Calculated properties

With RPA@PBEsol//r2SCAN+rVV10, we obtain for H$_2$O on clean Cu$_2$O(111) (molecular adsorbate, areal density 0.81 nm⁻²) an E$_{ads}$ (negative for stable adsorption) of -1.03 eV.
Calculations on an unsupported (110) nanosheet comprising 8 cationic layers of m-HfO$_2$ (P21/c) (each surface carrying 3 added NH$_3$ per 38 Å²) with one-shot HSE06 on r2SCAN+rVV10 orbitals and geometries (remark: not checked against measurements; some molecules are loosely bound and turn easily; sensitive to the arrangement of H) yield an ionization energy shift with respect to the bare film (referenced to the bulk band edge, average of both faces) of -0.71 eV.
Calculations on a Cl atom (in Cl3Ti; bonded to Ti, and to Ru of the surface; one of 2 alike) of the adsorbed product of the step TiCl4 → TiCl3* + Cl* on Ru(0001) surface with a 1/4 ML p(2×2) oxygen adlayer in hcp hollow sites (adsorption density 0.99 nm⁻²) with RPBE ΔSCF on r2SCAN+rVV10 geometries (remark: not checked against measurements; the product may have lower forms) yield a Cl 2p3/2 core-electron binding energy shift (ΔCEBE) relative to Cl bound to Ti in an isolated TiCl$_4$ molecule once the adsorbate-free substrate's work function is added of -2.68 eV.
Calculations on the aqueous cleavage of the B-O bond of B(OH)2-OPO(OH)2 (a cluster model of borophosphosilicate glass) by OH⁻ (3 extra explicit H2O, [etchant] = 1 M, associative pathway) with DLPNO-CCSD(T)/CBS//B3LYP-D4 plus ωB97M-V/SMD solvation (remark: this method missed its lab check; in ωB97M-V/SMD it lies below a neighboring minimum, so is no barrier from that side) yield a free energy of the hydrogen-transfer transition state TS2 with respect to the isolated reactants at 25 °C of -71.7 kJ/mol.
With rev-vdW-DF2, we obtain for the H-elimination step SiH$_3$N(C(CH$_3$)(NCH$_3$))(CH$_3$)(ad) → SiH$_2$N(C(CH$_3$)(NCH$_3$))(CH$_3$)(ad) + H(ad) on Cu(111) (remark: it probably has a faster way to split) a Si-H separation at the saddle point for the dissociating bond of 1.92 Å, an abs(ν$_{imag}$) at the TS, rigid slab of 508 1/cm, a net Bader charge of the adsorbate at the transition state of -0.15 e and a ZPVE correction to the forward barrier height of -0.06 eV.
Calculations on an H atom (neighbours Zn at 1.83 Å (which has 5 O), Ga at 2.04 Å (4 O); nearest O at 2.30 and 2.33 Å) with the most spin in its sphere at interstitial H (charge 0; as H on metal; nearest metals Zn at 1.8 Å, Ga at 2.0 Å, Zn at 2.7 Å, In at 3.1 Å and Ga at 3.1 Å) in non-crystalline InGaZnO$_4$ formed by cooling at 270 kelvin per picosecond with LAK on r2SCAN geometries (remark: a learned potential made the glass; the structure isn't a minimum in HSE06; this form is never the stable one in HSE06) yield an isotropic hyperfine constant A$_{iso}$ of ¹H of 986 MHz, a smallest-magnitude eigenvalue of the ¹H hyperfine matrix of 981 MHz, an A$_{mid}$(¹H) (hyperfine principal value of intermediate magnitude) of 986 MHz and a ¹H hyperfine coupling tensor principal component (largest in magnitude) of 991 MHz.
Calculations on SiF$_3$N(CH$_3$)$_2$ bound to the Si-terminated (210) face of HfSi (unit cell with b < c < a) with rev-vdW-DF2 yield a nearest-neighbour N_ads–Hf_surf distance of 2.51 Å, a C-N bond length of the adsorbed species of 1.50 Å, a N-Si bond length of the adsorbed species of 1.76 Å and a max. Si-F bond length (adsorbate) of 1.59 Å.
With r2SCAN, we obtain for interstitial oxygen in amorphous indium gallium zinc oxide (In:Ga:Zn = 5:1:6) (peroxide-type site, coordination in charge state 0: O_a (Ga 1.88 Å, Zn 1.98 Å), O_b (Zn 1.98 Å, Zn 2.01 Å)) (remark: a learned potential made the glass; not checked against measurements, and a related check on crystals missed; one site in one model; includes a lasting rearrangement of the glass) a (0/2-) defect level above the top of the valence band of 0.42 eV.
With HSE06, we obtain for copper replacing silicon (Cu$_{Si}$) in 4H-CSi (4H polytype, charge 0, spin 3/2, on the hexagonal site of Si, about C3v symmetry, nucleus: C with 3 Si at 1.86 to 1.87 Å and 1 Cu at 2.01 Å, 2.01 Å from the atom with the most spin, mean of 3 alike) a ¹³C hyperfine A-tensor eigenvalue closest to zero of 8.27 MHz, a middle principal component of the carbon-13 HFC tensor (ordered by magnitude) of 8.57 MHz, a largest-magnitude principal value of the ¹³C hyperfine tensor of 44.1 MHz and a core spin-polarisation contribution to the ¹³C Fermi contact term of -15.5 MHz.
Calculations on the electron-attachment-induced fragmentation of vapor-phase SiOCl(OH) into SiO(OH)⁻ and neutral Cl with ωB97M-V//ωB97X-D3(BJ) (remark: not checked against measurements) yield a 0 K thermochemical limit for the reaction of 1.91 eV.
With HSE06 ΔSCF on r2SCAN+rVV10 geometries, we obtain for a Hf atom (in C6H17HfN2O; bonded to O and 2 N, and to 2 O of the surface) of the adsorbed product of the step O-Hf(NEtMe)3* + H2O → O-Hf(NEtMe)2(OH)* + HNEtMe (earlier: Hf(NEtMe)4 binds at O-H and loses NEtMe as HNEtMe) on α-cristobalite SiO2(101) with 4.9 single silanols per nm² (coverage 0.61 per nm²) (remark: not checked against measurements; the product may have lower forms; less sure for a transition metal in a compound) a Hf 4f7/2 BE shift (ref. Hf bound to 4 N in gaseous TEMAH) of 1.03 eV.
Calculations on the third transition state in the aqueous cleavage of the Si-Si bond of Si(OSiH3)(SiH3)(OH)-SiH3 (a cluster model of silicon with oxygen) by HF2⁻ (3 further explicit waters, etchant at 1 mol/L, associative path; at this point: H transfer) with B3LYP-D4/C-PCM yield a length of the Si–Si bond to the leaving group of 4.151 Å and an unsigned wavenumber of the imaginary mode of 192 1/cm.
With PBEsol on r2SCAN geometries, we obtain for Rh-for-Nb substitution in amorphous NbN (mean value over the sites sampled) (remark: not checked against measurements; a learned potential made the glass) a substitution energy relative to bulk Rh and bulk Nb of 2.31 eV.
With r2SCAN on r2SCAN+rVV10 geometries, we obtain for a surface Ir atom (bonded to 9 Ir, and to C of the adsorbate; 0.1 Å above the adsorbate-free surface's top heavy atom; one of 2 alike) beside reacted RuCp2 (split into C10H8Ru (on Ir) and 2 × H (on Ir)) on bare Ir(111) (coverage 0.98 per nm²) (remark: other products may be lower) a ground-state Bader charge of Ir of 0.10 e and an atoms-in-molecules (AIM) charge on Ir with the core vacancy present and its charge counted of -0.08 e.
Calculations on interstitial oxygen in amorphous indium gallium zinc oxide (In:Ga:Zn = 2:3:1) (site with a peroxo group for q = 0, binding Ga (1.89 Å) and In (2.37 Å) through one O, Ga (1.94 Å) and In (2.20 Å) through the other) with r2SCAN (remark: a learned potential made the glass; not checked against measurements, and a related check on crystals missed; a single hole may be bound too weakly; one site in one model) yield a (0/-) defect level below the bottom of the conduction band of 0.50 eV, a (-/2-) defect level below the bottom of the conduction band of 0.98 eV, a (0/-) defect level above the top of the valence band of 0.85 eV and a (-/2-) defect level above the top of the valence band of 0.37 eV.
Calculations on the etch step *WOF2 + *F → WOF3(g) (the W is an adatom, and takes F from the terrace) on W(110) with 8.0 F/nm² on the terrace (1.13 nm² surface cell) with transition-state theory on RPBE//r2SCAN+rVV10 (remark: not checked against measurements; a higher saddle may lie on the way; the products lie above the transition state; the saddle may be that of another motion) yield a log10 of the first-order rate constant k (s⁻¹) for crossing the barrier at 25 °C of 7.7, a log10 of the first-order rate constant k (s⁻¹) for crossing the barrier at 250 °C of 10.2 and a log10 of the first-order rate constant k (s⁻¹) for crossing the barrier at 600 °C of 11.6.
With a collision-limit estimate on ωB97M-V//PBE0-D3(BJ), we obtain for the gas-phase reaction SiH3(iPr) → SiH3 + iPr (remark: not checked against measurements) an upper limit of log10 k∞ (k∞ in s⁻¹) at 200 °C of -18.7, an upper limit of log10 k∞ (k∞ in s⁻¹) at 300 °C of -12.1 and an upper limit of log10 k∞ (k∞ in s⁻¹) at 400 °C of -7.5.
Calculations on Sc- and Nb-codoped o-ZrO$_2$ (Pca2₁), Sc at 6.25% and Nb at 6.25% of the cation sublattice (zero stress, single Zr$_{28}$Sc$_2$Nb$_2$O$_{64}$ SQS, homogeneous polarization switching via Pbcm, O ions crossing the cation planes) with PBEsol (remark: the same calculation in r2SCAN+rVV10 missed its lab check; real films switch at far lower fields) yield an intrinsic switching field from the maximum slope of the energy path, forward of 14.2 MV/cm and an intrinsic switching field from the maximum slope of the energy path, backward of 14.1 MV/cm.
With harmonic transition-state theory on RPBE//rev-vdW-DF2, we obtain for the elementary step C$_2$H$_6$* + * → C$_2$H$_5$* + H* on Mo(111) (remark: the reactant is unbound in this method, so this means little) a log10 of the forward rate constant in s⁻¹ at 200 °C of 5.3, a log10 of the forward rate constant in s⁻¹ at 300 °C of 6.5 and a log10 of the forward rate constant in s⁻¹ at 400 °C of 7.3.
With r2SCAN, we obtain for an O atom (bonded to 3 In; 3.44 Å from the defect) at an O vacancy holding two H (charge +2; as one H on metal and a hydroxyl; the missing O was bonded to 2 In and 1 Ga; nearest metals In at 2.1 Å, In at 2.4 Å, Ga at 2.4 Å, Ga at 3.2 Å and Zn at 3.5 Å) in amorphous oxide with a metal composition of In:Ga:Zn = 3:1:2 (remark: such values missed their lab check; a learned potential made the glass) a ¹⁷O QCC (C_Q) of 4.84 MHz and a η$_Q$ of 0.27.
With HSE06 on r2SCAN+rVV10 geometries, we obtain for monoclinic (P21/c) Hf0.5Zr0.5O2 with Ga on 6.25% of the cation sites and compensating vacancies on 1.56% of the O sites (stress-free, one quasi-random Hf15Zr15Ga2O63 cell) (remark: not checked against measurements) a highest occupied state relative to that of the ferroelectric Pca2_1 phase (anion alignment) of 0.03 eV and a conduction band edge relative to that of the polar Pca21 phase, with levels aligned at the anions of 0.23 eV.
With ωB97M-V//ωB97X-D3(BJ), we obtain for the gas-phase dissociation PCl2(OtBu)⁺ → PCl2 + OtBu⁺ (rearranged) (remark: not checked against measurements) a ΔE of dissociation at 0 K of 0.70 eV.
With B2GP-PLYP-D3(BJ)//ωB97X-D3(BJ), we obtain for gaseous GeCl2I (name: dichloroiodogermyl radical) (remark: not checked against measurements; probably a little low, as the bonds to iodine come out too short) an E(neutral) − E(anion) with both at the neutral equilibrium geometry of 2.89 eV and a vertical detachment energy (VDE) of the anion of 4.21 eV.
With r2SCAN+rVV10, we obtain for the (111) surface of non-polar orthorhombic (Pbcn) ZrO2 (with water at a chemical potential of -1.0 eV from a free molecule's energy at 0 K, lowest termination found) (remark: not checked against measurements; the Pbcn crystal isn't quite a minimum) a water coverage of 4.1 H2O per nm².
With a collision-limit estimate on ωB97M(2)//PBE0-D3(BJ), we obtain for the gas-phase reaction MoO2(tBu-amd)2 → MoO(tBu-amd)2 + O (tBu-amd: N,N'-di-tert-butylacetamidinato) (remark: not checked against measurements; the functionals disagree widely) an upper limit of log10 k∞ (k∞ in s⁻¹) at 200 °C of -41.6, an upper limit of log10 k∞ (k∞ in s⁻¹) at 300 °C of -31.3 and an upper limit of log10 k∞ (k∞ in s⁻¹) at 400 °C of -24.1.
With PBEsol, we obtain for migration of the fluorine interstitial in alpha-Ta (path: the lowest for long-range travel) (remark: this method missed its lab check) a ΔV$_m$ (> 0 if the migration barrier rises under compression) of 1.5 Å3, a rate of change of the diffusion barrier with equibiaxial tensile strain in the (110) plane, lowest value over orientations of -25 meV/%, a dE_m/dε for in-plane biaxial strain, (110) plane (ε > 0 in tension, max. over orientations) of -5 meV/%, a lowest (signed) strain coefficient of the migration energy among orientations, under uniaxial tension along [100] of -14 meV/% and a max. dE_m/dε over orientations (uniaxial stress ∥ [100], tensile ε > 0) of 13 meV/%.
With r2SCAN with HSE06 band edges + a polaron self-interaction correction, we obtain for aluminum replacing lithium (Al$_{Li}$) in rhombohedral LiNbO$_3$ (R3c) (remark: such peaks were too low in GaN) an emission peak energy for radiative hole capture in charge state +1 of 3.82 eV.
With r2SCAN on r2SCAN+rVV10 geometries, we obtain for an F atom (bonded to W; F-W 1.85 Å) of intact adsorbed WF6 on pristine NiAl (110) facet (adsorption density 1.08 nm⁻²) (remark: partly dissociated, with a bond stretched by over 18%; may be in another magnetic state; at best metastable, as a reacted form is lower) a ground-state Bader charge of F of -0.59 e, an atoms-in-molecules (AIM) charge on F with the core vacancy present and its charge counted of 0.01 e and a change in adsorbate Bader electron population from the ground state to the core-hole state (overestimates electron transfer) of 0.75.
With r2SCAN, we obtain for an extra La atom in hydrogenated amorphous silicon nitride (SiN:H) with 20% H (charge 0, mean over cells' lowest sites) (remark: this method missed its lab check; the glass is a bond-switching model; charge or spin leaves the guest in some cells; the guest binds to a flaw of the glass in some cells) a nearest-neighbor distance of La of 2.46 Å.
Calculations on Zn-for-Ta substitution in amorphous TaC (mean value over the sites sampled) with PBEsol on r2SCAN geometries (remark: not checked against measurements; a learned potential made the glass; some hops differ from the host atom's; only 1 site gave a value; sites were chosen for an easy hop of the host's atom) yield a defect-pair binding energy with a neighbouring V_Ta (positive: attractive, negative: repulsive) of 0.49 eV.
With ωB97M(2)//PBE0-D3(BJ), we obtain for the gas-phase reaction Mg(nPr)2 → MgH(nPr) + propene (remark: not checked against measurements) a ΔH(298 K) of reaction of 89.7 kJ/mol.
With one-shot HSE06 on r2SCAN+rVV10 orbitals and geometries, we obtain for a free-standing (110) film of 5 cation layers cut from zinc blende (F-43m) ZnO (clean slab, indexed to a 4.5 × 4.5 × 4.5 Å bulk cell) (remark: not checked against measurements) an E$_{surf}$ (mean of both faces) of 1.03 J m⁻², an excess energy over wurtzite bulk (P63mc) of 399.3 meV per cation and an energy of the crystal that it was cut from relative to the bulk wurtzite (P63mc) phase of 22.6 meV per cation.